First-principles data

With PET-OMat-S (machine-learned potential), we obtain for MoW$_{3}$GeSi$_{7}$ (space group Amm2, #38) a VRH shear modulus G of 152.7 GPa, an E$_{VRH}$ of 367.2 GPa, a VRH Poisson's ratio of 0.202, a speed of sound (longitudinal, polycrystalline) of 6.687 km s⁻¹, an aggregate shear-wave velocity V$_{S}$ of 4.086 km s⁻¹ and a θ$_{D}$ from elastic constants of 559.1 K.